At the r2SCAN+rVV10 level, a surface Si atom (bonded to 3 C, and to In of the adsorbate; level with the adsorbate-free surface's top heavy atom) beside reacted InMe3 (split into CH3In (on C and Si), CH3 (on Si) and CH3 (on C)) on bare 4H-SiC(11-20) (coverage 0.93 per nm²) (remark: other products may be lower) shows a min. Si-C bond distance of 1.82 Å, a largest bond length d(Si–C) of 1.91 Å and a Si–In bond length to the adsorbate of 2.59 Å.
At the r2SCAN+rVV10 level, Co_3 on hydroxylated monoclinic HfO₂(-111), terminal OH density 2.3 nm⁻², bridging OH density 2.3 nm⁻² (unreacted with the surface) (remark: this method missed its lab check; rests on an intact structure that is metastable against reacting with the surface) shows an E(heaped or upright) − E(flat-lying) of 0.73 eV.
According to r2SCAN+rVV10, Be-doped polar orthorhombic Hf₀.₅Zr₀.₅O₂ (Pca2₁) with Be on 3.12% of cation sites and charge-compensating vacancies on 1.56% of O sites ((001) film at -2% biaxial strain, one quasi-random Zr16Hf15BeO63 cell, uniform polarization reversal through the tetragonal structure) has a mean anion travel with respect to the cation sublattice of 0.506 Å and a mean effective charge of an anion over its switching displacement of -2.07 e.
According to DFT-r2SCAN, C on N's site with added H near the interface of pseudomorphic Al0.25Ga0.75N on GaN(0001) (3.6 Å into the Al0.25Ga0.75N from interface 1, the Ga face, (0001), of GaN against Al0.25Ga0.75N) (remark: one site in one model; not checked against measurements) has a passivation reaction energy Er (products minus reactants) using H₂ molecules as the reference, with the Fermi level halfway between the GaN band edges of -0.28 eV.
According to transition-state theory on r2SCAN+rVV10, the ligand transfer F* + Ga(CH3)3 → CH3* + GaF(CH3)2, which hands CH3 to a top Zr atom (originally bonded to 6 F) on β-ZrF₄ (-111) surface (1.80 nm² cell) (remark: this method missed its lab check on barriers; a higher saddle may lie on the way; a lower path may exist; the products lie above the transition state) has a log10 of the reaction rate per free site (s⁻¹) from the gas at 1 Torr and 150 °C of 0.8, a log10 of the reaction rate per free site (s⁻¹) from the gas at 1 Torr and 250 °C of 0.5, a log10 of the reaction rate per free site (s⁻¹) from the gas at 1 Torr and 350 °C of 0.3, a log10 of the first-order rate constant in s⁻¹ for reaction of the adsorbed reactant at 150 °C of 6.1, a log10 of the first-order rate constant in s⁻¹ for reaction of the adsorbed reactant at 250 °C of 7.0 and a log10 of the first-order rate constant in s⁻¹ for reaction of the adsorbed reactant at 350 °C of 7.6.
At the transition-state theory on rev-vdW-DF2//r2SCAN+rVV10 level, the reaction O-H* + Si(OEt)4 + H2O → O-Si(OEt)3* + EtOH + H2O (first ligand exchange) on α-cristobalite SiO2(101) with 4.9 single silanols per nm² (1.63 nm² cell) (remark: r2SCAN+rVV10 missed its lab check on barriers; a higher saddle may lie on the way) shows a log10 of the first-order rate constant in s⁻¹ for barrier crossing from the adsorbed state at 100 °C of -3.1, a log10 of the first-order rate constant in s⁻¹ for barrier crossing from the adsorbed state at 200 °C of 0.0, a log10 of the first-order rate constant in s⁻¹ for barrier crossing from the adsorbed state at 300 °C of 2.0 and a log10 of the first-order rate constant in s⁻¹ for barrier crossing from the adsorbed state at 400 °C of 3.4.
According to PBE0-D3(BJ)/SMD//B3LYP-D4, the wet chemical oxidation of the Ga-As bond in GaAs (cluster model GaCl₂(H₂O)-AsH₂) by aqueous Br₂ (3 further explicit waters, etchant at 1 mol/L, multistep oxidation) (remark: this method missed its lab check; in ωB97M-V/SMD it lies below a neighboring minimum, so is no barrier from that side; includes the metal's uptake of water; the metal may hold too few waters) has a ΔG_TS2 relative to the free reactants (Ga-As breaking, T = 25 °C) of -153.8 kJ/mol.
At the HISS level, the Te-vacancy pair (Te_As–V_Ga) in zincblende gallium(III) arsenide in #216 (net spin 2 μB at charge 0 and 1 μB at charge -1) (remark: from an extrapolated curve; such barriers missed their lab check, and real ones can be far lower) shows an electron capture barrier Eb (classical, CCD, initial charge state q = 0) of 0.67 eV and a hole capture barrier Eb (classical, CCD, initial charge state q = -1) of 0.14 eV.
According to DFT-HSE06, the La-Ta pair (La_Zr–Ta_Zr) in monoclinic zirconium oxide (charge -1, spin 1/2, about C1 symmetry, nucleus: Ta with 7 O at 1.99 to 2.25 Å, part of the defect and with the most spin) (remark: transition-metal guests' couplings missed their lab check; the orbital term is left out, and may be large; the isotropic part lacks core polarization; in a test radical the isotropic part was over 25% off the all-electron value) has an axial component b of the ¹⁸¹Ta hyperfine tensor (A∥ = A_iso + 2b) of -65.4 MHz.
According to TASK on r2SCAN geometries, MgZnO2 (Pmc21) with Zr on 3.12% of the Mg sites (6.6×10²⁰ cm⁻³) (ordered alloy, periodic array of neutral dopants, at the undoped r2SCAN lattice, no spin-orbit coupling) (remark: not checked against measurements) has a relative band velocity at EF (doped/undoped, with the dopant-array band-folding correction) of 1, an unfolded spectral weight at the Fermi level of 95 %, a fraction of the band's weight on zirconium at the Fermi surface of 1.1 % and a fraction of the band on the replaced host atom prior to doping, at the Fermi surface of 0.2 %.
At the rev-vdW-DF2//r2SCAN+rVV10 level, the etch step *RuO2 + *Cl → RuO2Cl(g) (the Ru is an adatom, and takes Cl from the terrace) on Cl-covered Ru(10-10) (1.1 Cl atoms per nm² on the terrace) (0.92 nm² cell) (remark: not checked against measurements; its electronic state is in doubt; r2SCAN+rVV10's magnetism here may be an artefact) shows a reaction energy excluding product desorption of 0.47 eV.
According to RPBE + harmonic transition-state theory on rescaled r2SCAN geometries and vibrations, Pᵢ migration in hexagonal VSi₂ (vanadium disilicide) in #180 (on the way P takes a site of Si and pushes that atom out, in the fastest direction, along [001]) (remark: not checked against measurements; one saddle of the network is mostly a move of host atoms, with an assumed prefactor; a lower path may have been missed; most of the impurity would be trapped at vacancies, so a measured diffusivity would be lower) has a log10 diffusivity (m²/s, T = 100 °C) of -22.6, a log10 diffusivity (m²/s, T = 400 °C) of -15.1, a log10 diffusivity (m²/s, T = 800 °C) of -11.8, an apparent activation energy of the diffusion coefficient at 400 °C of 1.23 eV and a log₁₀ of the diffusivity prefactor in m²/s at 400 °C of -6.0.